Calculated properties

| Crystal | Symmetry | Case | Functional | Remark | Surface energy [J/m²] |
|---|---|---|---|---|---|
| Sc5Si2Sb2 | Cmce, orthorhombic | (100) facet | r²SCAN | - | 0.70 |
| TaB | Cmcm | (130) surface | r2SCAN+rVV10 | - | 4.03 |
| Bi3InO7 | C2221, orthorhombic | (130) facet | r²SCAN | - | 0.46 |
| VCrB4 | P6/mmm | (10-13) surface | r²SCAN | - | 2.50 |
| beta-Ta3Ge | - | (110) facet | GGA-PBEsol | - | 2.17 |
| BaCu | P63/mmc, hexagonal | (0001) facet | r2SCAN+rVV10 | - | 0.32 |
| InGa2AlO6 | Cm | (40-1) surface | r²SCAN | - | 1.08 |
| Ti5N2 | C2/c | (31-1) surface | r2SCAN+rVV10 | - | 2.77 |
| Ti4Rh3 | R-3 | (10-10) surface | r²SCAN | - | 2.00 |
| rock-salt lithium hydride | - | (100) facet | r²SCAN | - | 0.37 |
| Hf2TaMn3 | P63/mmc, hexagonal | (11-20) facet | r2SCAN+rVV10 | - | 2.60 |
| alpha-cesium molybdate | - | (100) facet | r2SCAN+rVV10 | - | 0.38 |
| Hf3InN | Cmcm, orthorhombic | (010) facet | GGA-PBEsol | - | 1.88 |
| Co2Pt3 | I4/mmm | (103) surface | r²SCAN | - | 1.98 |
| Na2HfTe3 | C2/m | (131) surface | r2SCAN+rVV10 | - | 0.36 |
| ordered Hf0.875Zr0.125O2 | P1, triclinic | (01-1) facet | r²SCAN | may be polar | 1.64 |
| Pd4Ge | P-1 | (221) surface | r²SCAN | - | 1.31 |
| tetragonal scheelite BiVO4 | I41/a | (114) surface | r2SCAN+rVV10 | - | 0.70 |
| MgZn3Te4 | P-43m | (110) surface | r2SCAN+rVV10 | - | 0.44 |
| Ac3Rh2 | R-3c | (11-26) surface | r²SCAN | - | 0.83 |
| Cd3Zn2TeSe4 | Imm2 | (010) surface | r2SCAN+rVV10 | - | 0.45 |
| Ga2AlAsSe3 | P1 | (010) surface | r²SCAN | - | 0.45 |
| Ti4MoTe4 | I4/m, tetragonal | (130) facet | GGA-PBEsol | - | 0.61 |
| ZrBeB | P63/mmc, hexagonal | (0001) facet | r²SCAN | - | 2.70 |